Crystal, System, Functional, Remark, ΔE_B(Hf 4f7/2) relative to the substrate line [eV]
"fluorinated monoclinic HfO2(001), with 7.6 bridging F per nm²", "surface Hf atom (bonded to 4 O and 2 F, and to Cl of the adsorbate; 1.0 Å below the adsorbate-free surface's top heavy atom; Hf-O 1.93 to 2.24 Å, Hf-F 2.09 to 2.12 Å, Hf-adsorbate Cl 2.97 Å) beside intact adsorbed AlCl3, coverage 0.95 per nm²", PBEsol ΔSCF on r²SCAN+rVV10 geometries, "its lab check passed, but had no case like this; one of several forms of this termination; the surface is metastable, as it has a lower form; less sure for a transition metal in a compound", 0.18